DFT results

Formula & Space group & System & Method & Indium-115 quadrupole coupling constant eQV_zz/h [MHz] & ∫(ρ↑ − ρ↓) dV over the atom's Voronoi cell [electrons] \\
\hline
InGaZnO$_4$ (IGZO) & P2/m, no. 10 & point defect Hg$_\text{Ga}$, Ga and Zn ordered in rows, charge 0, spin 1/2, about Cs symmetry, nucleus: In with 6 O at 2.15 to 2.22 Å, 5.67 Å from the atom with the most spin, mean of 2 alike & DD-PBE0 on HSE06 geometries & 158 & -0.001 \\